Simulation summary

Compound, Symmetry, Case, Theory, Remark, Result
"amorphous multicomponent oxide with In, Ga and Zn cations in a mole ratio of 1:3:2", -, "O atom (bonded to 1 In and 2 Zn; to 1 In and 3 Zn without the defect; 3.30 Å from the defect) at an O vacancy (charge +2; the missing O was bonded to 2 In and 1 Ga; nearest metals Ga at 2.0 Å, Ga at 2.4 Å, In at 2.4 Å, In at 3.0 Å and Ga at 3.0 Å)", r²SCAN, "not checked against measurements; a learned potential made the glass; includes a lasting rearrangement of the glass; without the cell's charged background, about 0.2 eV higher per unit of positive charge; with the core hole its sign may differ", initial-state O 1s core-level shift (CLS) from the mean O binding energy in the defect-free film -0.47 eV; initial-state O 1s core-level shift (CLS) from the same atom's binding energy in the pristine structure -0.25 eV
Ge (Fd-3m) substitutionally doped with 1.4×10²¹ cm⁻³ In (3.12 at.%), -, "periodic charge-neutral doping, pristine r2SCAN lattice constants, SOC not included, using the L-valley conduction band edge", LAK on r²SCAN geometries, not checked against measurements, valence band edge shift due to doping (lowest split component) -1.041 eV; spectral weight w of the lowest-lying state split from the VB edge 7 %; energy shift upon doping of the second-lowest component of the split valence band maximum 0.233 eV; Bloch spectral weight of the second level of the split VBM in order of increasing energy 91 %
reaction CHFCl₂(g) + e⁻ → CFCl₂(g) + H⁻(g), -, -, r²SCAN-D4//ωB97X-D3(BJ), not checked against measurements, "Eth (thermochemical, 0 K) 3.19 eV"
"amorphous multicomponent oxide with In, Ga and Zn cations in a mole ratio of 1:4:1", -, "In atom (bonded to 6 O; 2.71 Å from the defect) at interstitial H (charge +1; as a hydroxyl; nearest metals Ga at 2.5 Å, In at 2.7 Å, Ga at 2.8 Å, In at 3.1 Å and Ga at 3.2 Å)", LAK on r²SCAN geometries, "such values missed their lab check, which had only other elements; a learned potential made the glass", ¹¹⁵In C_Q 135 MHz
adsorbate-free (111) surface of CoSi₂ with Si/Co/Si as its top three atomic layers, -, "O atom (bonded to H and C; donating an H bond to O) of intact adsorbed hexafluoroacetylacetone (enol), adsorption density 0.91 nm⁻²", r²SCAN ΔSCF on r²SCAN+rVV10 geometries, not checked against measurements, "core-level O 1s binding-energy shift (relative to O bonded to H and C in gaseous Hhfac, after adding the adsorbate-free surface's work function) -3.03 eV; initial-state part of the O 1s shift (relative to O bonded to H and C in gaseous Hhfac, after adding the adsorbate-free surface's work function) -0.86 eV; final-state (screening) part of the O 1s shift (relative to O bonded to H and C in gaseous Hhfac, after adding the adsorbate-free surface's work function) -2.17 eV"
gaseous NCl2, -, name: nitrogen dichloride, ωB97X-D3(BJ), -, stockholder (Hirshfeld) charge on N -0.09 e; charge on each chlorine atom by Hirshfeld partitioning 0.04 e; N Hirshfeld spin population 0.69; spin population (Hirshfeld) of each chlorine atom 0.16
the aqueous equilibrium [Co(H2O)6]³⁺ + C3H3N2⁻ ⇌ [Co(C3H3N2)(H2O)5]²⁺ + H2O, -, "ligand, in any protonation state: imidazole", ωB97M-V/SMD//B3LYP-D4 with 12 explicit outer waters, "this method missed its lab check; the method's mean absolute error on like measurements is 1.8 log units; a ligand is largely a radical, so the oxidation state is only formal", log₁₀ K_bind (25 °C) 19.6; standard reaction Gibbs energy at 25 °C -112.0 kJ mol⁻¹
"vacancy-compensated Al-doped Pca2₁ HfO₂, Al on 6.25% of cation sites and vacancies on 1.56% of O sites", -, "(001) film, εxx = εyy = +2%, single SQS cell (Hf₃₀Al₂O₆₃)", r²SCAN+rVV10, -, "effective coordination number around Al 4.8; d_mean(Al), bond length 1.895 angstrom; effective coordination number around Hf 6.4; d_mean(Hf), bond length 2.130 angstrom; effective coordination number around O 3.2; d_mean(O), bond length 2.113 angstrom"
amorphous HfO₂ with a surface F density of 6.7 nm⁻², -, "reaction F* + BuSH → SBu* + HF (BuSH = butanethiol), 1.19 nm² supercell", r²SCAN+rVV10, this method missed its lab check on barriers; includes a rearrangement of the surface; one patch of a glass that a learned potential made; the slab has a lower form, reaction barrier from the adsorbed state 1.38 eV
free pair of neutral nitrogen and arsenic atoms, -, "state: lowest found, energy reference: free atoms", scalar-relativistic LDA, not checked against measurements, interatomic potential at 0.4 Å 915.3 eV; interatomic potential at 0.45 Å 650.3 eV; interatomic potential at 0.5 Å 473.1 eV; interatomic potential at 0.6 Å 265.8 eV; interatomic potential at 0.7 Å 159.1 eV; interatomic potential at 0.8 Å 96.32 eV
an isolated pair of neutral B and Rb atoms, -, "lowest electronic state found, head-on collision, by centre-of-mass energy", scalar-relativistic Hartree-Fock, not checked against measurements, minimum approach distance at an energy of 1000 eV 0.3696 angstrom; minimum approach distance at an energy of 3000 eV 0.2211 angstrom
gaseous AsCl2⁻, -, "singlet, anion of: arsenic dichloride", ωB97X-D3(BJ), a ground state's spin is unsure, "harmonic vibrational wavenumber (mode 1 of 3, in increasing order) 139 cm⁻¹; harmonic vibrational wavenumber (mode 2 of 3, in increasing order) 326 cm⁻¹; harmonic vibrational wavenumber (mode 3 of 3, in increasing order) 359 cm⁻¹"
cyclo[CCH₂CHCHCHCHCHCH]* → cyclo[CCHCHCHCHCHCHCH]* + H* on Al-terminated θ-CuAl₂(001), -, -, RPBE//rev-vdW-DF2, not checked against measurements, reaction energy for separately adsorbed reactants and products 0.21 eV
"loss of one H atom from adsorbed SiHF to the Mo(321) surface, leaving SiF* and H*", -, -, rev-vdW-DF2, -, r(Si···H) of the scissile bond in the transition structure 1.95 angstrom; magnitude of the imaginary frequency at the transition state in the rigid-slab approximation 375 cm⁻¹; Bader charge on the adsorbate in the transition state (net) -0.59 e; ΔZPE‡ (forward) -0.05 eV
Si dangling bond with two Si and one O back bonds near the Si(001)/Al₂O₃ interface, -, "0.6 Å into the Si from interface 2, the lower (001) face of Si against Al2O3, total charge 0, reaction: Si• + H2O → Si-OH + H", r²SCAN, "one path at one site in one model; a route with other bond changes is lower; the released atom ends up bonded, not free; not checked against measurements", forward reaction barrier 1.58 eV
CCHC(C)CHO adsorbed on Ru(10-11), -, -, r²SCAN+rVV10//rev-vdW-DF2, the same calculation in rev-vdW-DF2 missed its lab check, "E_form (ref. CH₄(g), H₂O(g), H₂(g)) 5.17 eV"
clean Ir(111) surface after uptake of 11.8 Cl atoms/nm², -, 0.76 nm² surface cell, r²SCAN+rVV10, "a rebuilt layer, which a real surface needn't reach", "avg. Bader partial charge prior to modification, surface Ir binding 1 added Cl -0.07 e; mean net atomic charge (Bader) after modification, surface Ir with 1 added Cl neighbours 0.17 e; ⟨d(Ir–Ir)⟩ of the intact back bonds before modification for surface Ir bonded to 1 of the added Cl atoms 2.698 angstrom; mean d(Ir–Ir) of intact back bonds, post-modification, surface Ir with 1 added Cl 2.696 angstrom"
Sc/Si-terminated ScSi(010) surface with a layer of adsorbed SiH₃ (lattice parameters c < a < b), -, surface cell area 1.16 nm², optB88-vdW//rev-vdW-DF2, not checked against measurements, "adlayer formation energy per adsorbate at 0.9/nm², with gaseous SiH₄ and H₂ as reference states -1.01 eV; adlayer formation energy per adsorbate at 1.7/nm², with gaseous SiH₄ and H₂ as reference states -0.90 eV; adlayer formation energy per adsorbate at 2.6/nm², with gaseous SiH₄ and H₂ as reference states -0.88 eV; adlayer formation energy per adsorbate at 3.4/nm², with gaseous SiH₄ and H₂ as reference states -0.89 eV; adlayer formation energy per adsorbate at 4.3/nm², with gaseous SiH₄ and H₂ as reference states -0.86 eV; adlayer formation energy per adsorbate at 5.2/nm², with gaseous SiH₄ and H₂ as reference states -0.80 eV"
TiN(001)/m-HfO₂(010)/TiN(001) stack, -, O atom (bonded to 3 Hf at 2.10 to 2.21 Å and 1 Ti at 2.23 Å; 2.1 Å into the monoclinic HfO2(010) from the electrode's outer plane) in a stack, r²SCAN, "one small model of the interface; the stack has a lower, rebuilt form", "q_Bader(O) in the ground state -1.39 e; electron accumulation on the atom upon its core ionization, counted over bands within approx. 1 eV of the Fermi level -0.01"
amorphous Al₂O₃ MIM capacitor with Pt(111) electrodes, -, mean line of the regular Pt atoms inside the electrode in a stack, PBEsol on r²SCAN geometries, one small model of the interface, std. dev. over atoms of the initial-state Pt 4f BE shift 0.05 eV
gaseous BrNO, -, name: nitrosyl bromide, binary-encounter-Bethe (BEB) theory on Hartree-Fock orbitals with an ωB97M-V threshold, not checked against measurements, Maxwellian electron-impact ionization rate coefficient at Te = 2 eV 2e-16 m³/s; Maxwellian electron-impact ionization rate coefficient at Te = 3 eV 1.6e-15 m³/s; Maxwellian electron-impact ionization rate coefficient at Te = 5 eV 1e-14 m³/s; Maxwellian electron-impact ionization rate coefficient at Te = 10 eV 4.9e-14 m³/s
gas-phase dissociative ionization e⁻ + Hdmae → (CH3)2NCHCH2OH + H⁺ + 2 e⁻, -, parent molecule: 2-dimethylaminoethanol, B2GP-PLYP-D3(BJ)//ωB97X-D3(BJ), this method's mean absolute error is over its lab check's limit, "Eth (thermochemical, 0 K) 17.37 eV"
clean Cu₂O(111), -, "ordered monolayer of the phosphonic acid C6H6F9O3P (R-PO(OH)2 → RPO3H* + H*, R = 1H,1H,2H,2H-perfluorohexyl, H* on a surface anion), 1-molecule cell, 1.61 molecules/nm²", BEEF-vdW on rev-vdW-DF2 geometries, "not checked against measurements; a non-stoichiometric surface may be more stable; protons moved, so the layer isn't quite the equation's product; includes a rearrangement of the surface", energy of reaction per attached molecule starting from the unfunctionalised substrate and the gas (negative if downhill) -2.36 eV
gas-phase ion-pair dissociation e⁻ + SeHI → SeH⁺ + I⁻ + e⁻, -, -, B2GP-PLYP-D3(BJ)//ωB97X-D3(BJ), not checked against measurements, "Eth (thermochemical, 0 K) 8.47 eV"
a-TiO₂ slab with 4.1 surface OH per nm², -, "reaction O-H* + Ru(tmm)(CO)3 → O-Ru(CO)3(tmm·H)* (Ru(tmm)(CO)3 = tricarbonyl(trimethylenemethane)ruthenium) at a full inhibitor layer of ethanol (bound by EtOH + OH* → C2H5O* + H2O; 4.1 per nm²), less one molecule per cell,, surface cell area 1.46 nm², p = 10 Pa", transition-state theory on r²SCAN+rVV10, "not checked against measurements; one patch of a glass that a learned potential made; the product can fall back, so it assumes a further step that takes 1 s; with estimated vibrations", "log10 of the net rate per site in s⁻¹ at 150 °C, for this reaction in the absence of competing ones -10.5; log10 of the net rate per site in s⁻¹ at 250 °C, for this reaction in the absence of competing ones -10.9; log10 of the net rate per site in s⁻¹ at 350 °C, for this reaction in the absence of competing ones -11.4"
alpha-quartz SiO₂, P3₂21, "C at the Si position neighboring Ga at the Si position (CSi–GaSi), 0 charge state, S = 1/2, symmetry close to C1", HSE, -, total net spin on carbon atoms 0.00 electrons; total net spin on gallium atoms 0.00 electrons; total net spin on oxygen atoms 1.00 electrons; total net spin on silicon atoms 0.00 electrons
the Σ25 (534)[11-2] symmetric tilt grain boundary in diamond-cubic Si, -, -, r²SCAN, -, "largest interstitial void radius, measured to the nearest nucleus 2.76 angstrom"
hexagonal La₂O₃(0001) surface with a hydroxyl density of 10.0 OH/nm², -, "butanethiol adsorbed, 1.20 nm² supercell", rev-vdW-DF2//r²SCAN+rVV10, "not checked against measurements; includes a rearrangement of the surface; the slab has a lower form; the surface has many forms, and lower ones may exist", molecular ΔE_ads (negative for binding) -0.69 eV
V₂N, P3̄1m, "H trapped at a vacancy of N, lowest in energy of the symmetry-distinct N sites", r²SCAN, not checked against measurements, log10 of the vacancy concentration per host atom required to trap 50% of the H at 100 °C -9.0; log10 of the vacancy concentration per host atom required to trap 50% of the H at 400 °C -5.2; log10 of the vacancy concentration per host atom required to trap 50% of the H at 800 °C -3.4
m-phase ZrO₂ (P21/c) containing lanthanum at 6.25% and tantalum at 6.25% of all cations, -, "polar-phase (001) in-plane lattice, ε∥ = 0%, this phase in its lowest-energy epitaxial orientation, single quasirandom Zr₂₈La₂Ta₂O₆₄ supercell", r²SCAN+rVV10, -, "cell volume divided by the number of cation sites 35.28 Å3; σin-plane, mean (+ tensile, − compressive) -0.9 GPa"
"aqueous conversion of [Fe(C3H4N2)(OH)(H2O)4]⁺ (octahedral, quintet, ligand bound by 1 ring N, protonated at ring N) to [Fe(C3H4N2)(OH)(H2O)3]⁺ (trigonal bipyramidal, quintet, ligand bound by 1 ring N, protonated at ring N)", -, "balanced by liquid water; ligand, in any protonation state: pyrazole", LC-ωPBE-D3(BJ)/SMD//B3LYP-D4 with no outer waters, not checked against measurements, standard ΔG at 25 °C -1.2 kJ mol⁻¹
bare Cu(111), -, "full inhibitor layer of hexafluoroacetylacetone (enol) (bound by Hhfac → C5HO2F6* + ½ H2), 1.48 nm² cell, 2.7 molecules per nm²", r²SCAN+rVV10, this method missed its lab check on layers' densities and losses, average ΔE of reaction per molecule -0.97 eV; adsorption reaction energy of the weakest-bound molecule in the layer (negative = exothermic) -1.08 eV